clean Ru(0001), surface Ru atom (bonded to 9 Ru, and to N and Hf of the adsorbate; 0.2 Å above the adsorbate-free surface's top heavy atom) beside intact adsorbed Hf(NMe2)4, coverage 0.99 per nm²; r2SCAN+rVV10; shortest Ru–Ru bond length 2.63 angstrom; d_max(Ru–Ru) 2.88 angstrom; surface–adsorbate Ru–N bond length 2.24 angstrom; surface–adsorbate Ru–Hf bond length 2.85 angstrom